Simulation summary

[DFT (r2SCAN)] Mo2Y2Ge2C(100) (space group C2/m, monoclinic), 4.6 Å film: work function φ = 3.60 eV
[DFT-PBEsol] GdCoSi3 (space group I4mm), Bi substituting for Si (5-fold site), 1 in 15: unit cell dimension a = 4.097 angstrom, cell parameter along the c axis = 9.551 angstrom, avg. dopant–NN distance = 2.436 angstrom, lattice volume change on a per-atom basis = 4.381 %
[DFT-PBEsol] Sc2GeTe (space group R3m, rhombohedral): lowest optical phonon frequency at Γ (imaginary shown as negative) = 115.5 cm⁻¹
[optB88-vdW] AlGa4N3P2(100) (space group C2, monoclinic), 7.7 Å film (remark: doubtful: the cells may differ in a second way, such as a distortion that only some of them made, so their differences needn't come from the stated change): ionization energy = 5.56 eV
[DFT-PBEsol] ZnHg3SSeTe2 (space group Fmm2): atomic volume = 29.0 Å^3/atom
[SCAN+rVV10] FeKAs (space group P4/nmm, tetragonal): calculated energy band gap = 0.00 eV
[mBEEF] ZnRhRuTi, (110)-cut slab, about 8 Å thick, with Ni for the outermost Rh: work function φ = 4.48 eV
[PBEsol+DMFT] A15 V3Ge (space group Pm-3n): largest long-lived d-shell local moment in the paramagnetic state = 0.308 μ_B, largest instantaneous d-shell magnetic moment = 1.889 μ_B
[PET-OMat-S (machine-learned potential)] Zn5MnHf6 (space group Immm, orthorhombic), v_{Hf}^× defect (next to 6 Hf, 1 Mn and 7 Zn), 24-atom cell, from the pure elements: defect formation enthalpy ΔH_f = 1.78 eV
[DFT-PBEsol] Cd4Zn4Te3S5 (space group Cm): atomic volume = 25.1 Å^3/atom
[DFT (r2SCAN)] Pb2RuNaO6 (space group P21/c, monoclinic): minimum nearest-neighbour distance = 1.926 angstrom
[MS0] Ir2LaGeP(100) (space group P4/nmm, tetragonal), 6.2 Å film: work function φ = 3.95 eV
[optB88-vdW] CaNaP(110) (space group F-43m, cubic), 4.7 Å film (remark: doubtful: it includes the strain energy of another functional's geometry): γ_surf = 0.67 J/m^2
[MS1] Sr2SO5 (space group C2, monoclinic): formation energy = -1.75 eV per atom
[DFT (r2SCAN)] PdRh2Ru (space group P4/mmm, tetragonal): unit cell dimension a = 2.695 angstrom, cell parameter along the c axis = 7.685 angstrom
[DFT-PBEsol] AgMgCl3 (space group P21/m, monoclinic): calculated energy band gap = 2.69 eV
[DFT (r2SCAN)] ScTiNi2 (space group P4/mmm), (110) surface, 8.5 Å film: work function φ = 3.62 eV
[r2SCAN-L] BaIrPdO6 (space group P312), neutral Ba interstitial, 27-atom cell, from the pure elements (remark: doubtful: it includes the strain energy of another functional's geometry): defect formation enthalpy ΔH_f = -3.77 eV
[MACE-MPA-0 (machine-learned potential)] Zn2Mg2S3Se (space group Amm2, orthorhombic): formation energy = -1.06 eV per atom
[vdW-DF2] L10 PtNi, Nb_{Ni} defect, 1 in 16: density of states N(E) averaged over approximately E_F ± 0.4 eV = 1.460 states/eV per atom, spin polarization around the Fermi energy = -22.42 %, total spin magnetic moment of the cell = 10.34 μ_B, maximum atom-resolved spin moment = 0.529 μ_B
[PBEsol+D3] Cd2ZnLi3Rb3S6 (space group F222, orthorhombic): average electron effective mass = 0.24 m_e
[DFT-PBEsol] LaNb2Fe9 (space group C2/m), Ti substituting for Nb, 1 in 6 (remark: doubtful): density of states N(E) averaged over approximately E_F ± 0.4 eV = 1.151 states/eV per atom, spin polarization around the Fermi energy = -16.92 %, total spin magnetic moment of the cell = 40.06 μ_B, maximum atom-resolved spin moment = 2.150 μ_B
[mBEEF] CsVN2 (space group Fd-3m), neutral Cs interstitial, 32-atom cell, from the pure elements (remark: doubtful: it includes the strain energy of another functional's geometry): defect formation enthalpy ΔH_f = 6.35 eV
[hybrid DFT (HSE06)] FeCo3Pd2 (space group P-3m1), (10-10) surface, 9.0 Å film: density of states N(E) averaged over approximately E_F ± 0.2 eV = 0.281 states/eV per atom, spin polarization around the Fermi energy = -15.72 %, maximum atom-resolved spin moment = 3.204 μ_B